Computed values

Q: What does r2SCAN + one-dimensional multiphonon theory with HSE06 coupling give for the As_Si-Cl_C associate in 4H-silicon carbide (on the hexagonal C and hexagonal Si sites, magnetic moment 0 μB in the +2 charge state and 1 μB in the +1 state, metastable configuration at charge +2) (remark: depends on the cell's size; other routes probably dominate; such values missed their lab check badly, and real capture can be far faster)?
A: The direct MPE hole capture cross section at 300 K (initial charge +1) is 7.1e-23 cm².